First-principles data

With SevenNet-l3i5 (machine-learned potential), we obtain for tetragonal AuPt in P4/mmm, No. 123 a Debye temperature ΘD from the average sound velocity of 188.2 K.